{"compound": "gaseous VCl3(NHMe)⁺", "system": "singlet, cation of: trichloro(methylamido)vanadium", "method": "ωB97X-D3(BJ)", "remark": "the ion is at best metastable", "θ_max(Cl–V–N) [deg]": 109}